Simulation summary

According to r2SCAN, Nb substituting for Cu in Ti4Cu2O (space group Fd-3m) (1 in 8) has a substitution energy of 1.2 eV.

At the PET-OMAD-S (machine-learned potential) level, the MgCd₂O₃ (010) surface (space group Cc) (t_film = 5.2 Å) shows a surface energy of 1.1 J/m².

According to r2SCAN, TbNi₂Ge₂ (space group I4/mmm) has a near-Fermi-level density of states (DOS, window half-width ≈ 0.2 eV) of 0.700 states/eV per atom, a spin polarisation near the Fermi level of -24.84 % and a highest spin moment of any atom of 5.879 μ_B.

At the HSE06 level, a Se-on-P substitution in SrFe₂P₄ (space group I4/mmm) (1-in-16 replacement) shows a substitution energy of 0.9 eV.

At the r2SCAN level, a (10-10)-cut slab of BaSr (~11 Å thick) shows a work function of 2.4 eV.

According to PBEsol, the (110) surface of Zr5Mo (space group P4/mmm) (7.0 Å film) has a surface energy of 1.7 J/m².

At the LDA level, the (010) facet of magnesium sesquicarbide (Mg₂C₃) (space group C2/m) (t_film = 14.0 Å) shows an E_vac − E_CBM of 2.8 eV.

At the OFR2 level, a Ge-on-P substitution (6-fold site) in In₂PSb (space group P-1) (1-in-9 replacement) (remark: doubtful: it includes the strain energy of another functional's geometry) shows a substitution energy of 0.5 eV.

At the r2SCAN+rVV10 level, the MnRuIrGe (110) surface (space group F-43m) (t_film = 4.2 Å) (remark: doubtful) shows a net magnetic moment μ of 0.8 μB per atom.

According to PBEsol, a neutral Cu vacancy (9-fold site) in TiCu₂Al₃ (space group Pm) (relative to the pure elements, supercell of 24 atoms) has a formation enthalpy of 0.9 eV.

According to PBEsol, CrNi₃S₄ (space group P-43m) has an a-axis length of 5.124 angstrom.

At the PBEsol level, Hf₅Ru₄Co (space group P4/mmm) shows a near-Fermi-level density of states (DOS, window half-width ≈ 0.2 eV) of 0.412 states/eV per atom.